We ran PBE on a (110)-oriented B1 CrN surface (7.2 Å thick layer) (remark: not the ground state; doubtful) and found that its near-Fermi-level density of states (DOS, window half-width ≈ 0.2 eV) is 0.892 states/eV per atom, its spin polarisation near the Fermi level is 26.85 % and its maximum spin magnetic moment on a single atom is 2.050 Bohr magnetons.